{"formula": "V2IBr3", "sg": "C2/m, #12", "xc": "r2SCAN+U+rVV10", "average Bader volume of V [Å3]": 12.4, "average Bader volume of I [Å3]": 39.8, "average Bader volume of Br [Å3]": 34.0}